With rev-vdW-DF2//r²SCAN+rVV10, we obtain for the removal of one surface atom as SiBr2(g) on bare buckled-dimer Si(100), p(2×2) cell, following bromine adsorption to 5.1 × 10¹⁴ cm⁻² (1.18 nm² cell) (remark: not checked against measurements; an upper bound) an energy required for removal at the least strongly held site found, any ligands being taken from the surface of 4.78 eV.
With r²SCAN+rVV10, we obtain for the removal of one surface atom as C(g) on diamond(100)(2×1) + 1.0 O/nm², adsorbed on the bare symmetric-dimer surface (1.01 nm² cell) (remark: not checked against measurements; an upper bound; its electronic state is in doubt; r2SCAN+rVV10's magnetism here may be an artefact) an energy required for removal at the least strongly held site found, any ligands being taken from the surface of 7.14 eV.
Calculations on the removal of one surface atom as AlI(g) on aluminum (110) surface, bare before adsorption, with 1.1 × 10¹⁴ I atoms/cm² adsorbed (0.90 nm² cell) with r²SCAN+rVV10 (remark: not checked against measurements; an upper bound) yield an energy required for removal at the least strongly held site found, any ligands being taken from the surface of 2.74 eV.
With HSE06//r²SCAN+rVV10, we obtain for the removal of one surface atom as H2O(g) on initially bare α-Al2O3(0001), after adsorbing 15.3 HCl per nm² (1.37 nm² cell) (remark: not checked against measurements; a rebuilt layer, which a real surface needn't reach; an upper bound) an energy required for removal at the least strongly held site found, any ligands being taken from the surface of 1.39 eV.
With rev-vdW-DF2//r²SCAN+rVV10, we obtain for the removal of one surface atom as CuCl2(g) on copper (111) surface, bare before adsorption, with 13.7 × 10¹⁴ Cl atoms/cm² adsorbed (0.66 nm² cell) (remark: not checked against measurements; a rebuilt layer, which a real surface needn't reach; an upper bound) an energy required for removal at the least strongly held site found, any ligands being taken from the surface of 1.59 eV.
With HSE06//r²SCAN+rVV10, we obtain for the removal of one surface atom as InBr3(g) on initially bare amorphous InGaZnO4 surface at an adsorbed HBr coverage of 7.7 nm⁻² (1.16 nm² cell) (remark: not checked against measurements; a rebuilt layer, which a real surface needn't reach; an upper bound; one patch of a glass that a learned potential made) an energy required for removal at the least strongly held site found, any ligands being taken from the surface of 1.40 eV.
With r²SCAN+rVV10, we obtain for the removal of one surface atom as Ru(g) on Ru(0001), with a quarter layer of O in hcp hollows (2×2) (1.01 nm² cell) (remark: not checked against measurements; an upper bound) an energy required for removal at the least strongly held site found, any ligands being taken from the surface of 7.67 eV.
With rev-vdW-DF2//r²SCAN+rVV10, we obtain for the removal of one surface atom as InCl2(g) on InP(110) surface carrying 10.9 adsorbed chlorine atoms per nm², with no adsorbates beforehand (1.47 nm² cell) (remark: not checked against measurements; a rebuilt layer, which a real surface needn't reach; an upper bound) an energy required for removal at the least strongly held site found, any ligands being taken from the surface of 2.82 eV.
With rev-vdW-DF2//r²SCAN+rVV10, we obtain for the removal of one surface atom as Ir(g) on initially bare Ir(111), after adsorbing 5.2 N per nm² (0.76 nm² cell) (remark: not checked against measurements; an upper bound) an energy required for removal at the least strongly held site found, any ligands being taken from the surface of 8.94 eV.
Calculations on the removal of one surface atom as GeBr4(g) on initially bare Si0.5Ge0.5(100), with buckled dimers (p(2×2)), after adsorbing 3.3 Br per nm² (1.23 nm² cell) with r²SCAN+rVV10 (remark: not checked against measurements; an upper bound; one random arrangement of the alloy) yield an energy required for removal at the least strongly held site found, any ligands being taken from the surface of 6.62 eV.
With RPBE//r²SCAN+rVV10, we obtain for the removal of one surface atom as W(g) on tungsten (110) surface, bare before adsorption, with 3.5 × 10¹⁴ H atoms/cm² adsorbed (0.85 nm² cell) (remark: not checked against measurements; an upper bound) an energy required for removal at the least strongly held site found, any ligands being taken from the surface of 9.36 eV.
Calculations on the removal of one surface atom as H2O(g) on initially bare anatase TiO2(101) surface at an adsorbed HF coverage of 1.7 nm⁻² (1.16 nm² cell) with RPBE//r²SCAN+rVV10 (remark: not checked against measurements; an upper bound) yield an energy required for removal at the least strongly held site found, any ligands being taken from the surface of 0.75 eV.
With RPBE//r²SCAN+rVV10, we obtain for the removal of one surface atom as AlCl3(g) on initially bare RuAl(110), after adsorbing 4.0 Cl per nm² (1.00 nm² cell) (remark: not checked against measurements; an upper bound; its electronic state is in doubt; r2SCAN+rVV10's magnetism here may be an artefact) an energy required for removal at the least strongly held site found, any ligands being taken from the surface of 2.84 eV.
Calculations on the removal of one surface atom as SiF4(g) on hydroxylated α-quartz SiO2(0001) with 9.7 geminal silanols per nm², after adsorption of 2.8 HF per nm² (1.44 nm² cell) with rev-vdW-DF2//r²SCAN+rVV10 (remark: not checked against measurements; an upper bound) yield an energy required for removal at the least strongly held site found, any ligands being taken from the surface of 12.46 eV.
With r²SCAN+rVV10, we obtain for the removal of one surface atom as H2O(g) on fluorinated m-ZrO2(001), 7.5 bridging F nm⁻², after an uptake of 3.7 HF nm⁻² (1.07 nm² cell) (remark: not checked against measurements; an upper bound) an energy required for removal at the least strongly held site found, any ligands being taken from the surface of 2.20 eV.
Calculations on the removal of one surface atom as Ti(g) on initially bare TiN(100), after replacing 11.2 N per nm² by O (0.71 nm² cell) with rev-vdW-DF2//r²SCAN+rVV10 (remark: not checked against measurements; an upper bound; r2SCAN+rVV10's magnetism here may be an artefact; the slab may be too thin) yield an energy required for removal at the least strongly held site found, any ligands being taken from the surface of 5.45 eV.